With CCSD(T)//ωB97X-D3(BJ), we obtain for the gas-phase dissociative ionization e⁻ + TeMe(NHtBu) → Te(NHtBu) + CH3⁺ + 2 e⁻ (remark: not checked against measurements) a thermochemical threshold energy at 0 K of 11.96 eV.

With PBE0-D3(BJ)//ωB97X-D3(BJ), we obtain for the gas-phase dissociative ionization e⁻ + V(NtBu)Br3 → V(NtBu)Br2⁺ + Br + 2 e⁻ (remark: not checked against measurements) a thermochemical threshold energy at 0 K of 11.22 eV.

Calculations on electron-impact ion-pair formation from gas-phase Ni(CO)(PF3) producing Ni(PF3)⁻ and CO⁺ with CCSD(T)//ωB97X-D3(BJ) (remark: not checked against measurements; some of this molecule's thresholds have a large triples correction; spin-contaminated) yield a thermochemical threshold energy at 0 K of 15.17 eV.

Calculations on the gas-phase DI process e⁻ + Cr(CO)5(OH2) → 2e⁻ + Cr(CO)5⁺ + H2O with B2GP-PLYP-D3(BJ)//ωB97X-D3(BJ) (remark: not checked against measurements; a ground state's spin is unsure) yield a thermochemical threshold energy at 0 K of 9.74 eV.

Calculations on the gas-phase dissociative ionization e⁻ + SbH2(OtBu) → SbH2⁺ + OtBu + 2 e⁻ with PBE0-D3(BJ)//ωB97X-D3(BJ) (remark: not checked against measurements) yield a thermochemical threshold energy at 0 K of 11.32 eV.

Calculations on the gas-phase dissociative ionization e⁻ + WHEt5 → WEt5 + H⁺ + 2 e⁻ with r2SCAN-D4//ωB97X-D3(BJ) (remark: not checked against measurements) yield a thermochemical threshold energy at 0 K of 15.75 eV.

With CCSD(T)//ωB97X-D3(BJ), we obtain for the gas-phase dipolar dissociation e⁻ + AlBr3(thf) → AlBr3⁻ + THF⁺ + e⁻ (thf: tetrahydrofuran) (remark: not checked against measurements) a thermochemical threshold energy at 0 K of 9.48 eV.

With B2GP-PLYP-D3(BJ)//ωB97X-D3(BJ), we obtain for the gas-phase dissociative ionization e⁻ + Hf(iPr)(NMe2)3 → Hf(NMe2)3 + iPr⁺ + 2 e⁻ (remark: not checked against measurements) a thermochemical threshold energy at 0 K of 10.41 eV.

With B2GP-PLYP-D3(BJ)//ωB97X-D3(BJ), we obtain for the gas-phase dissociative electron attachment e⁻ + Mg(tBu)2 → Mg(tBu) + tBu⁻ (remark: not checked against measurements) a thermochemical threshold energy at 0 K of 2.04 eV.

Calculations on the gas-phase dissociative ionization e⁻ + GaMe2(iBu) → GaMe(iBu)⁺ + CH3 + 2 e⁻ with CCSD(T)//ωB97X-D3(BJ) (remark: not checked against measurements) yield a thermochemical threshold energy at 0 K of 8.95 eV.

With r2SCAN-D4//ωB97X-D3(BJ), we obtain for the gas-phase dissociative electron attachment e⁻ + MoCl3(NCMe)2 → MoCl2(NCMe)2⁻ (rearranged) + Cl (NCMe: acetonitrile) (remark: not checked against measurements) a thermochemical threshold energy at 0 K of 1.45 eV.

Calculations on the gas-phase ion-pair formation e⁻ + V(NtBu)Cl3 → V(NtBu)Cl2⁺ + Cl⁻ + e⁻ with ωB97M-V//ωB97X-D3(BJ) (remark: not checked against measurements) yield a thermochemical threshold energy at 0 K of 8.39 eV.

With CCSD(T)//ωB97X-D3(BJ), we obtain for the gas-phase dissociative electron attachment e⁻ + BCl2(Me-amd) → BCl(Me-amd) + Cl⁻ (Me-amd: N,N'-dimethylacetamidinato) (remark: not checked against measurements) a thermochemical threshold energy at 0 K of 0.93 eV.

With B2GP-PLYP-D3(BJ)//ωB97X-D3(BJ), we obtain for the gas-phase ion-pair formation e⁻ + BH(NMe2) → BH⁻ + NMe2⁺ (rearranged) + e⁻ (remark: not checked against measurements) a thermochemical threshold energy at 0 K of 10.34 eV.

Calculations on the gas-phase ion-pair formation e⁻ + Si(NMe2)(OEt) → Si(OEt)⁻ + NMe2⁺ (rearranged) + e⁻ with r2SCAN-D4//ωB97X-D3(BJ) (remark: not checked against measurements) yield a thermochemical threshold energy at 0 K of 9.09 eV.

Calculations on the gas-phase dissociative electron attachment e⁻ + LaH(NMe2)2 → LaH(NMe2) + NMe2⁻ with CCSD(T)//ωB97X-D3(BJ) (remark: not checked against measurements) yield a thermochemical threshold energy at 0 K of 3.10 eV.